Computed values

r2SCAN gives K2GeCl6 (space group I4/m) a lattice parameter a of 6.877 Å and a c of 9.867 Å. r2SCAN predicts that Cl at the Te position in FrKAg2Te2 (space group P-3m1) (1 in 8) has a lattice parameter a of 4.865 Å, a c of 10.39 Å, an average nearest-neighbor distance at the 3-coordinate dopant site of 3.000 Å and a relative variation of the volume per atom of 0.315 %. PBEsol predicts that a (100) film of NbIr2Cu (about 8 Å thick ({110} on the underlying tetragonal axes), with Ag for the outermost Cu) has an average nearest-neighbor distance ⟨d_NN⟩ of 2.636 Å, a separation of the outermost nuclei along the surface normal of 6.721 Å and a shortest interatomic distance between a substituted site and the remainder of the film of 2.792 Å. r²SCAN+D3(BJ) predicts that Te4O6Cl3F (space group P1) (remark: doubtful) has a hole eff. mass (directional harmonic avg.) of 3.205 m_e. PET-OMAD-S (machine-learned potential) gives a neutral Sn vacancy in ZrTaSn2Se8 (space group P2/m) (36-atom cell, from the pure elements) (remark: doubtful: it includes the strain energy of another functional's geometry) a ΔE_f of 2.79 eV. HSE06 gives Ag4TeO4S (space group P2_13) a ΔH_f of -0.73 eV atom⁻¹. r2SCAN predicts that the (100) surface of CuIrS2 (space group C2/m) (5.8 Å film) (remark: doubtful: the cells may differ in a second way, such as a distortion that only some of them made, so their differences needn't come from the stated change) has a CBM depth below vacuum of 3.69 eV. PBEsol predicts that Al substituting for Pd (next to 4 Co, 5 Ni and 3 Pd) in Co2Pd3Ni3 (space group Cm) (1 in 9) has a lattice parameter a of 11.02 Å, a cell length b of 2.595 Å, a c of 8.589 Å, an average nearest-neighbor distance at the 12-coordinate dopant site of 2.560 Å and a relative variation of the volume per atom of -0.801 %. PBEsol gives Ta substituting for Ti (12-fold site) in Ti5Te4 (space group I4/m) (1 in 15) an average DOS within approximately ±0.4 eV of the Fermi level of 0.756 states/eV per atom. PBEsol gives V4NiPd2 (space group Cmmm) an average DOS within approximately ±0.4 eV of the Fermi level of 1.123 states/eV per atom, a highest Gamma-point phonon wavenumber of the calculated cell of 392.8 cm^-1 and a ΔH_mix relative to V4Ni3 (P6/mmm) and V4Pd3 (P6/mmm) of 1.849 meV/atom. PBEsol gives a (1 0 0) slab of ordered TlBr0.8I0.2 (space group C2/m) (6.8 Å film) a surface energy σ of 0.20 J/m^2. r2SCAN gives As substituting for Ge in MgAu6Ge (space group P4/mmm) (1 in 4) a substitution energy of 0.02 eV. r2SCAN gives the (100) surface of BaLaAu4 (space group I-4m2) (6.3 Å film) (remark: doubtful: the cell's symmetry or starting geometry may have kept it from a lower structure) a surface energy σ of 0.83 J/m^2. HSEsol predicts that a (0 1 0) slab of Ca3Ni2Ga3 (space group C2/m) (8.2 Å film) has a work function φ of 2.64 eV. LDA gives Sb at the Ge position in Na2CdGeSe4 (space group I-4) (1 in 4) a M_tot per cell of 0.917 Bohr magnetons and a largest local spin magnetic moment μ_spin of 0.093 Bohr magnetons. PBEsol gives the (11-20) surface of PdSnSe2 (space group R-3m) (7.9 Å film) an average DOS within approximately ±0.2 eV of the Fermi level of 0.631 states/eV per atom.